Calculated properties

Calculations on Al1 Ga1 Y2 in Fm-3m with MACE-MPA-0 (machine-learned potential) yield a longitudinal wave velocity of the polycrystalline aggregate of 4.717 km s⁻¹, an isotropic aggregate V_S of 2.584 km s⁻¹ and a θ_D from elastic constants of 299.2 K.